When the reaction [C8H17O3P]H* + HfCp(NMe2)3 → [C8H17O3P]Hf(C5H5)(NMe2)2* + HNMe2 (HfCp(NMe2)3 = (cyclopentadienyl)tris(dimethylamido)hafnium) at a full inhibitor layer of octylphosphonic acid (bound by OctPO3H2 + OH* → PC8H17O3* + H* + H2O; 5.0 per nm²) on amorphous HfO2 surface bearing 6.7 OH groups per nm² (1.19 nm² periodic slab, gas held at 10 Pa) is calculated with transition-state theory on HSE06-D3(BJ)//r2SCAN+rVV10 (remark: not checked against measurements; from a constrained structure, not a true saddle; one patch of a glass that a learned potential made; the final products' energy is unknown; the reference layer relaxed to a lower form; with estimated vibrations), the log10 of the net rate per site in s⁻¹ at 150 °C, ignoring competing reactions is -94.9, the log10 of the net rate per site in s⁻¹ at 250 °C, ignoring competing reactions is -78.2 and the log10 of the net rate per site in s⁻¹ at 350 °C, ignoring competing reactions is -66.8.
When the reaction Ru(tmm)(CO)3 → Ru(tmm)(CO)2* + CO (Ru(tmm)(CO)3 = tricarbonyl(trimethylenemethane)ruthenium) at a full inhibitor layer of aniline (bound by aniline + OH* → C6H6N* + H2O; 3.6 per nm²), less one molecule per cell, on wurtzite CoO(0001) with 5.7 bridging OH per nm² (a model of cobalt's native oxide) (1.40 nm² cell, gas at 10 Pa) is calculated with transition-state theory on rev-vdW-DF2//r2SCAN+rVV10 (remark: not checked against measurements; from a constrained structure, not a true saddle; other bonds change too; this method nearly closes the oxide's gap; with estimated vibrations), the log10 of the net rate per site in s⁻¹ at 150 °C, ignoring competing reactions is -8.6, the log10 of the net rate per site in s⁻¹ at 250 °C, ignoring competing reactions is -7.0 and the log10 of the net rate per site in s⁻¹ at 350 °C, ignoring competing reactions is -6.0.
When the reaction RuO4 → RuO3* + O* at a full inhibitor layer of butanoic acid (bound by nPrCOOH → C4H7O2* + ½ H2; 6.3 per nm²), less one molecule per cell, on clean Ru(0001) surface (1.57 nm² periodic slab, gas held at 10 Pa) is calculated with transition-state theory on rev-vdW-DF2//r2SCAN+rVV10 (remark: not checked against measurements; from a constrained structure, not a true saddle; the adsorbed precursor is ionized, so this holds only at about one per cell; the inhibitors move aside, over an unknown barrier; the rate leaves out the wait in a deeper state, so may be far too fast; the top may be a constrained point on the way into the layer; with estimated vibrations), the log10 of the net rate per site in s⁻¹ at 150 °C, ignoring competing reactions is -1.1, the log10 of the net rate per site in s⁻¹ at 250 °C, ignoring competing reactions is -0.8 and the log10 of the net rate per site in s⁻¹ at 350 °C, ignoring competing reactions is -0.6.
When the reaction Si-H* + Ru(EtCp)2 → Si-Ru(EtCp)* + EtCpH (Ru(EtCp)2 = bis(ethylcyclopentadienyl)ruthenium) on β-Si3N4(0001) surface terminated with 6.0 Si-H and 6.0 NH groups per nm² (1.50 nm² periodic slab, gas held at 10 Pa) is calculated with transition-state theory on HSE06-D3(BJ)//r2SCAN+rVV10 (remark: r2SCAN+rVV10 missed its lab check on sticking probabilities), the log10 of the net rate per site in s⁻¹ at 150 °C, ignoring competing reactions is -24.2, the log10 of the net rate per site in s⁻¹ at 250 °C, ignoring competing reactions is -19.8, the log10 of the net rate per site in s⁻¹ at 350 °C, ignoring competing reactions is -16.7 and the log10 of the net rate per site in s⁻¹ at 450 °C, ignoring competing reactions is -14.5.
We ran transition-state theory on optB88-vdW//r2SCAN+rVV10 on the reaction Hf(MeCp)2Me2 → HfC12H13* + H* + CH3* + CH3* (in which further bonds part too; Hf(MeCp)2Me2 = dimethylbis(methylcyclopentadienyl)hafnium) on clean Mo(110) surface (1.12 nm² periodic slab, gas held at 10 Pa) (remark: r2SCAN+rVV10 missed its lab check on sticking probabilities; a higher saddle may lie on the way; crowded by its periodic images; other bonds change too; the adsorbed molecule has a nearly broken bond) and found that its log10 of the net rate per site in s⁻¹ at 150 °C, ignoring competing reactions is 4.1, its log10 of the net rate per site in s⁻¹ at 250 °C, ignoring competing reactions is 4.1, its log10 of the net rate per site in s⁻¹ at 350 °C, ignoring competing reactions is 4.0 and its log10 of the net rate per site in s⁻¹ at 450 °C, ignoring competing reactions is 4.0.
When the reaction C2H5O* + H2O → EtOH + OH* at a full inhibitor layer of ethanol (bound by EtOH → C2H5O* + ½ H2; 5.4 per nm²) on clean Co(0001) surface (1.47 nm² periodic slab, gas held at 10 Pa) is calculated with transition-state theory on r2SCAN+rVV10 (remark: this method missed its lab check on layers' densities and losses; includes a rearrangement of the surface; the loss may only thin the layer; the top comes before the co-reactant splits), the log10 of the net rate per site in s⁻¹ at 150 °C, ignoring competing reactions is -2.3, the log10 of the net rate per site in s⁻¹ at 250 °C, ignoring competing reactions is -1.8, the log10 of the net rate per site in s⁻¹ at 350 °C, ignoring competing reactions is -1.4 and the log10 of the net rate per site in s⁻¹ at 450 °C, ignoring competing reactions is -1.1.
We ran transition-state theory on optB88-vdW//r2SCAN+rVV10 on the reaction [C2H5O]* + HfCl4 → Cl* + [C2H5O]HfCl3 at a full inhibitor layer of ethanol (bound by EtOH → C2H5O* + ½ H2; 6.7 per nm²) on TiN (100), bare (1.78 nm² periodic slab, gas held at 10 Pa) (remark: not checked against measurements; from a constrained structure, not a true saddle; in the adsorbed product the ligand only bridges to the surface; the constraint may raise the top; with estimated vibrations) and found that its log10 of the net rate per site in s⁻¹ at 150 °C, ignoring competing reactions is -18.3, its log10 of the net rate per site in s⁻¹ at 250 °C, ignoring competing reactions is -15.0 and its log10 of the net rate per site in s⁻¹ at 350 °C, ignoring competing reactions is -12.7.
When the reaction Ru(acac)3 → Ru(acac)2* + acac* (Ru(acac)3 = tris(acetylacetonato)ruthenium) on hydroxylated m-ZrO2(-111) with 4.5 × 10¹⁴ bridging OH/cm² (1.33 nm² periodic slab, gas held at 10 Pa) is calculated with transition-state theory on rev-vdW-DF2//r2SCAN+rVV10 (remark: this method missed its lab check on sticking probabilities; a lower, reacted state exists; the product can fall back, so it assumes a further step that takes 1 s; with estimated vibrations), the log10 of the net rate per site in s⁻¹ at 150 °C, ignoring competing reactions is -5.1, the log10 of the net rate per site in s⁻¹ at 250 °C, ignoring competing reactions is -5.2, the log10 of the net rate per site in s⁻¹ at 350 °C, ignoring competing reactions is -6.8 and the log10 of the net rate per site in s⁻¹ at 450 °C, ignoring competing reactions is -8.4.
We ran transition-state theory on r2SCAN+rVV10 on the reaction Ru(C5H5)(CO)2* + H2 → RuH(C5H5)(CO)2* + H* (with that H on an atom that held the fragment) on a-TiO2 with 4.1 OH nm⁻², bearing O-Ru(C5H5)(CO)2* from O-H* + CpRu(CO)2Et → O-Ru(C5H5)(CO)2* + C2H6 (1.46 nm² periodic slab, gas held at 10 Pa) (remark: not checked against measurements; a by-product's leaving isn't counted; a product has no bond to the surface, and might desorb; one patch of a glass that a learned potential made; other bonds change too; the product can fall back, so it assumes a further step that takes 1 s) and found that its log10 of the net rate per site in s⁻¹ at 150 °C, ignoring competing reactions is -11.7, its log10 of the net rate per site in s⁻¹ at 250 °C, ignoring competing reactions is -8.8, its log10 of the net rate per site in s⁻¹ at 350 °C, ignoring competing reactions is -6.9 and its log10 of the net rate per site in s⁻¹ at 450 °C, ignoring competing reactions is -6.7.
We ran transition-state theory on optB88-vdW//r2SCAN+rVV10 on the reaction O-H* + MoCl5 → O-MoCl4* + HCl at a full inhibitor layer of (dimethylamino)trimethylsilane (bound by SiMe3(NMe2) + H* → SiC3H9* + C2H7N; 2.5 per nm²) on alpha-cristobalite SiO2(101) with 4.9 surface hydroxyls per nm² present as single silanols (1.63 nm² periodic slab, gas held at 10 Pa) (remark: not checked against measurements; with estimated vibrations) and found that its log10 of the net rate per site in s⁻¹ at 250 °C, ignoring competing reactions is -14.2, its log10 of the net rate per site in s⁻¹ at 400 °C, ignoring competing reactions is -11.5 and its log10 of the net rate per site in s⁻¹ at 550 °C, ignoring competing reactions is -9.7.
We ran transition-state theory on rev-vdW-DF2//r2SCAN+rVV10 on the reaction HfCl4 → HfCl3* + Cl* at a full inhibitor layer of bis(dimethylamino)dimethylsilane (bound by SiMe2(NMe2)2 + H* → SiC4H12N* + C2H7N; 1.4 per nm²), less one molecule per cell, on model native oxide of Cu: Cu2O(100), bridging OH coverage 5.6 per nm² (1.43 nm² periodic slab, gas held at 10 Pa) (remark: not checked against measurements; from a constrained structure, not a true saddle; in the adsorbed product the ligand only bridges to the surface; no saddle was found; the product can fall back, so it assumes a further step that takes 1 s; with estimated vibrations) and found that its log10 of the net rate per site in s⁻¹ at 150 °C, ignoring competing reactions is 1.1, its log10 of the net rate per site in s⁻¹ at 250 °C, ignoring competing reactions is 0.9 and its log10 of the net rate per site in s⁻¹ at 350 °C, ignoring competing reactions is -0.8.
When the reaction PC4H11O3* → PC4H10O2* + HO* at a full inhibitor layer of butylphosphonic acid (bound by BuPO3H2 → PC4H10O3* + ½ H2; 5.4 per nm²) on bare W(110) (1.48 nm² cell) is calculated with transition-state theory on optB88-vdW//r2SCAN+rVV10 (remark: r2SCAN+rVV10 missed its lab check on layers' densities and losses; an unconfirmed saddle; faster ways of decomposing weren't searched; other bonds change too; the initial surface has a lower form; the product can fall back, so it assumes a further step that takes 1 s; the products may lie far above their lowest places; with estimated vibrations), the log10 of the net rate per site in s⁻¹ at 150 °C, ignoring competing reactions is 0.4, the log10 of the net rate per site in s⁻¹ at 250 °C, ignoring competing reactions is 0.3, the log10 of the net rate per site in s⁻¹ at 350 °C, ignoring competing reactions is 0.2 and the log10 of the net rate per site in s⁻¹ at 450 °C, ignoring competing reactions is 0.2.
When the reaction MoO2Cl2 → MoO2Cl* + Cl* on NiSi(010) without adsorbates, in the Pnma convention that takes b as the shortest axis (1.13 nm² periodic slab, gas held at 10 Pa) is calculated with transition-state theory on rev-vdW-DF2//r2SCAN+rVV10 (remark: this method missed its lab check on sticking probabilities; a higher saddle may lie on the way; a structure isn't fully relaxed; includes a rearrangement of the surface; its electronic state is in doubt; the adsorbed molecule has a nearly broken bond; the path was followed in a higher electronic state; the product can fall back, so it assumes a further step that takes 1 s; the saddle may be that of another motion; the slab has a lower form), the log10 of the net rate per site in s⁻¹ at 150 °C, ignoring competing reactions is -3.6, the log10 of the net rate per site in s⁻¹ at 250 °C, ignoring competing reactions is -0.5, the log10 of the net rate per site in s⁻¹ at 350 °C, ignoring competing reactions is 0.5 and the log10 of the net rate per site in s⁻¹ at 450 °C, ignoring competing reactions is 0.5.
We ran transition-state theory on ωB97M-V//r2SCAN+rVV10 on the reaction O-H* + RuCp2 → O-Ru(C5H5)* + CpH (RuCp2 = bis(cyclopentadienyl)ruthenium) on OH-passivated 4H-SiC(0001) (one Si–OH bond per topmost Si) (0.98 nm² periodic slab, gas held at 10 Pa) (remark: r2SCAN+rVV10 missed its lab check on sticking probabilities; a lower path may exist; on the hexagonally stacked one of this polytype's two terraces) and found that its log10 of the net rate per site in s⁻¹ at 150 °C, ignoring competing reactions is -28.8, its log10 of the net rate per site in s⁻¹ at 250 °C, ignoring competing reactions is -23.3, its log10 of the net rate per site in s⁻¹ at 350 °C, ignoring competing reactions is -19.5 and its log10 of the net rate per site in s⁻¹ at 450 °C, ignoring competing reactions is -16.8.
We ran transition-state theory on r2SCAN+rVV10 on the reaction Ru(dmbd)(CO)3 → Ru(dmbd)(CO)2* + CO* (Ru(dmbd)(CO)3 = tricarbonyl(2,3-dimethylbutadiene)ruthenium) on bare NiAl(110) (0.92 nm² cell, gas at 10 Pa) (remark: this method missed its lab check on sticking probabilities; a higher saddle may lie on the way; the adsorbed molecule has a nearly broken bond; the product can fall back, so it assumes a further step that takes 1 s) and found that its log10 of the net rate per site in s⁻¹ at 150 °C, ignoring competing reactions is 4.2, its log10 of the net rate per site in s⁻¹ at 250 °C, ignoring competing reactions is 4.1, its log10 of the net rate per site in s⁻¹ at 350 °C, ignoring competing reactions is 3.9 and its log10 of the net rate per site in s⁻¹ at 450 °C, ignoring competing reactions is 1.4.
When the reaction Ge-H* + MoCl5 → Ge-MoCl4* + HCl on OH/H-terminated Si0.5Ge0.5(100) (Si-OH and Ge-H on every dimer, alternating from side to side along the row) (1.22 nm² periodic slab, gas held at 10 Pa) is calculated with transition-state theory on rev-vdW-DF2//r2SCAN+rVV10 (remark: this method missed its lab check on sticking probabilities; a higher saddle may lie on the way; an unconfirmed saddle; one random arrangement of the alloy; with estimated vibrations), the log10 of the net rate per site in s⁻¹ at 150 °C, ignoring competing reactions is 3.4, the log10 of the net rate per site in s⁻¹ at 250 °C, ignoring competing reactions is 4.1, the log10 of the net rate per site in s⁻¹ at 350 °C, ignoring competing reactions is 3.9 and the log10 of the net rate per site in s⁻¹ at 450 °C, ignoring competing reactions is 3.6.